DFT results

MgO (Fm-3m), Ga on Mg's site next to N on O's site by HSE => metastable (0/-) CTL above the VBM 6.37 eV, metastable (0/-) CTL below the CBM 0.17 eV, metastable (-/2-) CTL above the VBM 6.29 eV, metastable (-/2-) CTL below the CBM 0.25 eV
m-ZrO2, nearest-neighbor Cl_O–H_i pair by HSE => (4+/2+) CTL above the VBM 0.39 eV, (4+/2+) CTL below the CBM 4.81 eV, (2+/0) CTL above the VBM 3.81 eV, (2+/0) CTL below the CBM 1.40 eV, (0/-) CTL above the VBM 4.92 eV, (0/-) CTL below the CBM 0.28 eV
C14H13N5O5 (P-1), H vacancy, site 2i at 0.32 0.48 0.48 by HSE => (+/0) CTL above the VBM 0.98 eV, (+/0) CTL below the CBM 1.59 eV, (0/-) CTL above the VBM 2.24 eV, (0/-) CTL below the CBM 0.33 eV
Ga4As3N (P-43m), neutral point defect Vac_As, arsenic-rich environment by r²SCAN => unrelaxed defect formation energy 2.86 eV
magnesium rhodium fluoride MgRhF6 (R-3), (0001)-oriented surface, 3 F termination above Rh and, on the other side, Mg termination above 3 F by r²SCAN => averaged surface energy E_surf 0.62 J/m², azimuthally averaged mean surface stress (tensile > 0) -1.1 N/m
ternary skutterudite Rh2Ge3Se3 (R-3), (11-20) surface, ending in Se over Ge, from the bulk band edges by r²SCAN => ionization potential (IP) 4.77 eV
Nb2O13Se4 (Pc), point defect F_O, position 2a, x/a = 0.59, y/b = 0.1, z/c = 0.33 by r2SCAN with HSE06 band edges => (+/-) CTL above the VBM 2.71 eV, (+/-) CTL below the CBM 1.01 eV
GdxCa1−xTiO3 (x = 0.625) (Pnma), randomly substituted solid solution by r2SCAN+U => average Gd–O nearest-neighbor distance 2.46 angstrom, average Ca–O nearest-neighbor distance 2.52 angstrom
chalcopyrite GaInP2(110) surface (I-42d), P termination above InGa, from the bulk band edges by HSE => ionization potential (IP) 5.66 eV
cesium potassium molybdenum oxide CsKMo3O10 (P-1), (001)-oriented surface, O termination above Cs, from the bulk band edges by r²SCAN => ionization potential (IP) 6.84 eV
MnCoYBaO5(001) surface (Pm), Mn termination above 2 O by r²SCAN => E_vac − EF 3.21 eV
Zn3Mn3O8 (C2/m) by r²SCAN => shortest Mn–O bond length 1.90 angstrom, shortest Zn–O bond length 1.95 angstrom
Ag3PS4 (Pmn21), neutral S vacancy, site 2a at 0 0.81 0.15, S-rich by r²SCAN => unrelaxed defect formation energy 1.89 eV, Δμ_tot 0.0 μB
palladium phosphide PdP3 (Im-3), (110)-oriented surface, 2 P termination above 2 Pd and, on the other side, P termination above 2 P by r²SCAN => averaged surface energy E_surf 0.73 J/m², azimuthally averaged mean surface stress (tensile > 0) 1.0 N/m
ZnBeGe2As4(001) surface (I-4), half a plane of ZnGe termination above 2 As, from the bulk band edges by r²SCAN => ionization potential (IP) 4.48 eV
Ca2MnAl2Si3O12(OH) (P21/m), (001) surface, ending in half a plane of Al over CaO by r2SCAN+U => change in distance of the outermost Al atoms from the slab midplane on relaxation -0.48 angstrom
lithium magnesium bromide Li2MgBr4 (Cmmm), point defect Eu_Li by r2SCAN with HSE06 band edges => (2+/+) CTL above the VBM 1.18 eV, (2+/+) CTL below the CBM 4.63 eV, (+/0) CTL above the VBM 5.28 eV, (+/0) CTL below the CBM 0.53 eV, (0/-) CTL above the VBM 5.43 eV, (0/-) CTL below the CBM 0.38 eV
magnesium mercury cadmium sulfide MgHgCd2S4 (I-42m), point defect F_S, at the defect's most favorable μ limit by r2SCAN+rVV10 with HSE06 band edges => formation energy (EF = Eg/2) 1.47 eV
La2GaN3 (C2/c), Zr on La's site, site 8f at 0.24 0.21 0.85 by r2SCAN with HSE06 band edges (remark: further charges may be stable) => E_ZPL (hole capture, initial charge 0) 2.47 eV, relaxation energy for hole capture in charge state 0 0.38 eV, average phonon energy for hole capture in charge state 0 49 meV, lower bound on the electron–phonon coupling strength (Huang–Rhys S) for hole capture at defect charge 0 7.8, classical energy barrier for hole capture by multiphonon emission at charge 0 2.90 eV, peak emission energy Eem for hole capture at charge 0 (if radiative) 2.09 eV
YOAt (P4/nmm) by r2SCAN+rVV10 => energy per unit area required to peel a layer from the bulk 17.0 meV/Å^2, exfoliation energy E_exf 45 meV per atom, ionization potential (IP) of the isolated layer 5.81 eV
La4PSe3(010) surface (Cmmm), La2PSe termination above La by r2SCAN+rVV10 => E_vac − EF 2.51 eV
Na3BP2 (P2_1/c), point defect Mg_Na, Wyckoff site 4e at 0.26, 0.71, 0.18, growth conditions giving the lowest defect formation energy by r2SCAN with HSE06 band edges (remark: further charges may be stable) => E_f(q = +1, EF = E_VBM) -0.32 eV, E_f(q = -1, EF = E_VBM) 4.40 eV
Ba5V2.5Cr2.5O14 (P-3m1), randomly substituted solid solution by r2SCAN+U (remark: The cell didn't keep the structure that is given, since the atoms of one kind of site moved 0.15 Å together, so its values are those of a distorted form) => heat of mixing -21.0 meV per atom, interaction parameter of mixing Ω_mix -0.402 eV per shared site, mass per unit volume 5.60 g/cm³, deviation from Vegard's law, (V − V_Vegard)/V_Vegard 0.2 %
α-Sn(110) surface, Sn termination above Sn by r²SCAN => mean in-plane tensile surface stress 0.4 N/m
iridium sulfide Ir2S3 (Pbcn), (100)-oriented surface, S termination above Ir by r²SCAN => unoccupied surface-state depth (Ec − Ess) 0.25 eV, mean in-plane tensile surface stress 0.1 N/m
Sc5WRu6 intermetallic (Cmmm), (001)-oriented surface, half a plane of Sc termination above 3 Ru by r²SCAN => specific surface energy 2.41 J/m²
ScTeI (Pmmn) by r2SCAN+rVV10 => calculated monolayer band gap 1.09 eV, calculated monolayer direct band gap 1.11 eV, calculated energy gap of an isolated layer including spin–orbit effects 0.93 eV
titanium indium nitride Ti6In2N (P4/mmm), (101)-oriented surface, half a plane of Ti termination above TiIn by r²SCAN => E_vac − EF 3.60 eV
C6H8Cl2CuN2(20-1) surface (C2/m), Cl termination above 2 H, from the bulk band edges by r2SCAN+rVV10 => conduction band minimum below the vacuum level 5.61 eV
AuBi3 intermetallic (P2_1/m) by r2SCAN+rVV10 => energy per unit area required to peel a layer from the bulk 44.7 meV/Å^2, exfoliation energy E_exf 218 meV per atom, interlayer binding energy without relaxation of the isolated layer 56.2 meV/Å^2, monolayer density of states at the Fermi level 0.47 per eV per atom, single-layer work function Φ 3.68 eV
cesium zirconium fluoride Cs2ZrF6 (P-3m1), point defect Ba_Cs by r2SCAN with HSE06 band edges (remark: further charges may be stable) => (+/0) CTL above the VBM 7.11 eV, (+/0) CTL below the CBM 2.10 eV
ZnNaPO4 (P2_1/c), point defect Na_Zn by DD-RSH-CAM (remark: further charges may be stable) => (0/-) CTL above the VBM 2.93 eV, (0/-) CTL below the CBM 6.08 eV